Simulation summary

| Formula | Symmetry | Case | Functional | Remark | Result |
|---|---|---|---|---|---|
| TaTiN<sub>2</sub> | P-6 | -0.75% biaxial strain in the (0001) plane | PBEsol | - | near-Fermi-level density of states (DOS, window half-width ≈ 0.4 eV) 0.341 states/eV per atom; E<sub>strained</sub> − E<sub>unstrained</sub> 2.440 meV atom⁻¹; mean in-plane stress (negative in compression) -4.808 GPa |
| NbMo<sub>2</sub>WSe<sub>8</sub> | Pmm2 | +1.5% biaxial strain in the (010) plane | r²SCAN+D3(BJ) | - | near-Fermi-level density of states (DOS, window half-width ≈ 0.4 eV) 0.304 states/eV per atom; E<sub>strained</sub> − E<sub>unstrained</sub> 6.354 meV atom⁻¹; mean in-plane stress (negative in compression) 3.131 GPa |
| BiVN2Br2 | Amm2 | - | r²SCAN+rVV10 | doubtful | near-Fermi-level density of states (DOS, window half-width ≈ 0.4 eV) 0.598 states/eV per atom |
| Pt<sub>3</sub>NiSi<sub>8</sub> | Cmmm | at 5 GPa | r2SCAN | - | near-Fermi-level density of states (DOS, window half-width ≈ 0.4 eV) 0.250 states/eV per atom |
| HfZrTiN<sub>3</sub> | C2/m | - | PBEsol | - | near-Fermi-level density of states (DOS, window half-width ≈ 0.4 eV) 0.308 states/eV per atom |
| Cr<sub>2</sub>Ti<sub>2</sub>C<sub>3</sub>Si | P3m1 | - | LDA | - | near-Fermi-level density of states (DOS, window half-width ≈ 0.4 eV) 0.670 states/eV per atom; spin polarization near E<sub>F</sub> 5.36 %; maximum local spin moment 0.401 Bohr magnetons |
| TaNbN2 | P-3m1 | - | PBE | - | near-Fermi-level density of states (DOS, window half-width ≈ 0.4 eV) 0.281 states/eV per atom; Hill-averaged shear modulus G<sub>H</sub> 191.8 GPa; VRH-averaged elastic modulus E 478.8 GPa; elastic stiffness constant C<sub>11</sub> 494.7 GPa; elastic stiffness constant C<sub>12</sub> 262.2 GPa; elastic stiffness constant C<sub>13</sub> 142.8 GPa |
| HfZrNb2O8 | Cm | - | PBEsol | doubtful: this method may have relaxed the cell to another structure than the given one | near-Fermi-level density of states (DOS, window half-width ≈ 0.4 eV) 0.251 states/eV per atom |
| LiFeS<sub>2</sub> | C2/m | - | PBEsol | doubtful | near-Fermi-level density of states (DOS, window half-width ≈ 0.4 eV) 0.724 states/eV per atom |
| Hf3TiNb2N6 | P-3m1 | -0.75% biaxial strain in the (0001) plane | PBEsol | - | near-Fermi-level density of states (DOS, window half-width ≈ 0.4 eV) 0.361 states/eV per atom; E<sub>strained</sub> − E<sub>unstrained</sub> 1.992 meV atom⁻¹; mean in-plane stress (negative in compression) -3.741 GPa |
| NbW<sub>2</sub>MoS<sub>5</sub>Te<sub>3</sub> | Pm | -1% biaxial strain in the (001) plane | r²SCAN+D3(BJ) | - | near-Fermi-level density of states (DOS, window half-width ≈ 0.4 eV) 0.347 states/eV per atom; E<sub>strained</sub> − E<sub>unstrained</sub> 2.877 meV atom⁻¹; mean in-plane stress (negative in compression) -1.842 GPa |
| TiNbN<sub>2</sub> | P2/m | +0.8% biaxial strain in the (001) plane | PBEsol | - | near-Fermi-level density of states (DOS, window half-width ≈ 0.4 eV) 0.421 states/eV per atom |
| ordered TiGe<sub>0.25</sub>Si<sub>1.75</sub> | C2 | -3% uniaxial strain along [001] | rev-vdW-DF2 | - | near-Fermi-level density of states (DOS, window half-width ≈ 0.4 eV) 0.323 states/eV per atom |
| Ru<sub>2</sub>Hg<sub>2</sub>O<sub>7</sub> pyrochlore | - | - | PW91 | - | near-Fermi-level density of states (DOS, window half-width ≈ 0.4 eV) 0.679 states/eV per atom |
| Ti<sub>6</sub>AlSiC<sub>4</sub> | P-6m2 | -3% uniaxial strain along [11-20], other dimensions held | PBE | - | near-Fermi-level density of states (DOS, window half-width ≈ 0.4 eV) 0.323 states/eV per atom; E<sub>strained</sub> − E<sub>unstrained</sub> 13.36 meV atom⁻¹; longitudinal stress in uniaxial tension (+) or compression (−) -11.64 GPa |
| orthorhombic dinickel germanide | - | - | LDA | - | near-Fermi-level density of states (DOS, window half-width ≈ 0.4 eV) 0.458 states/eV per atom |
| NbWV2O8 | Cmm2 | spins ferromagnetic | PBEsol | - | near-Fermi-level density of states (DOS, window half-width ≈ 0.4 eV) 0.432 states/eV per atom; spin polarization near E<sub>F</sub> 10.35 % |
| Sr<sub>2</sub>Cu<sub>3</sub>InO<sub>7</sub> | Pmmm | at 8 GPa | r2SCAN | - | near-Fermi-level density of states (DOS, window half-width ≈ 0.4 eV) 0.196 states/eV per atom |
| PdNi<sub>6</sub>In<sub>5</sub> | Imm2 | +2% biaxial strain in the (001) plane, other dimensions held | PW91 | - | near-Fermi-level density of states (DOS, window half-width ≈ 0.4 eV) 0.632 states/eV per atom |
| InBPSb | P3m1 | - | LDA | - | near-Fermi-level density of states (DOS, window half-width ≈ 0.4 eV) 0.340 states/eV per atom |
| NbPt3S6Se2 | P2/m | -3% biaxial strain in the (100) plane | optB88-vdW | doubtful | near-Fermi-level density of states (DOS, window half-width ≈ 0.4 eV) 0.333 states/eV per atom; E<sub>strained</sub> − E<sub>unstrained</sub> 16.17 meV atom⁻¹ |
| Si6C5Ge | P3m1 | - | rev-vdW-DF2 | - | near-Fermi-level density of states (DOS, window half-width ≈ 0.4 eV) 0.143 states/eV per atom |
| TaNb<sub>2</sub>N<sub>3</sub> | P2/m | - | PBEsol | - | near-Fermi-level density of states (DOS, window half-width ≈ 0.4 eV) 0.439 states/eV per atom |
| Ga<sub>3</sub>AlB<sub>2</sub>N<sub>6</sub> | P3m1 | - | rev-vdW-DF2 | - | near-Fermi-level density of states (DOS, window half-width ≈ 0.4 eV) 0.065 states/eV per atom |
| BaCo<sub>2</sub>AsPO<sub>8</sub> | R3 | -3% biaxial strain in the (0001) plane, other dimensions held | LDA | doubtful | near-Fermi-level density of states (DOS, window half-width ≈ 0.4 eV) 0.300 states/eV per atom; spin polarization near E<sub>F</sub> -98.39 % |
| TiMoSe<sub>2</sub>Te<sub>2</sub> | Pm | - | LDA | - | near-Fermi-level density of states (DOS, window half-width ≈ 0.4 eV) 0.631 states/eV per atom |
| Ta<sub>3</sub>WC<sub>4</sub> | C2/m | C2/m order with 46% unlike pairs | PBE | - | near-Fermi-level density of states (DOS, window half-width ≈ 0.4 eV) 0.287 states/eV per atom; energy relative to the ordered C2/c structure -1.128 meV atom⁻¹ |
| Fe<sub>2</sub>PtNi | Pmm2 | - | r2SCAN | - | near-Fermi-level density of states (DOS, window half-width ≈ 0.4 eV) 0.619 states/eV per atom; spin polarization near E<sub>F</sub> -53.97 %; maximum local spin moment 3.109 Bohr magnetons |
| titanium monoselenide | Pm-3m | - | PBE | - | near-Fermi-level density of states (DOS, window half-width ≈ 0.4 eV) 0.654 states/eV per atom |
| Hf<sub>3</sub>ZrSe<sub>3</sub>STe<sub>4</sub> | Cm | +1.6% uniaxial strain along [010] | LDA | - | near-Fermi-level density of states (DOS, window half-width ≈ 0.4 eV) 0.228 states/eV per atom |
| Ti3MoSi8 | C222 | +0.5% biaxial strain in the (001) plane | PBEsol | - | near-Fermi-level density of states (DOS, window half-width ≈ 0.4 eV) 0.319 states/eV per atom; E<sub>strained</sub> − E<sub>unstrained</sub> 0.632 meV atom⁻¹; mean in-plane stress (negative in compression) 1.792 GPa |
| Hf<sub>4</sub>AgZnAl<sub>6</sub> | C2/m | +3% shear strain between [010] and [100] | PW91 | - | near-Fermi-level density of states (DOS, window half-width ≈ 0.4 eV) 0.564 states/eV per atom |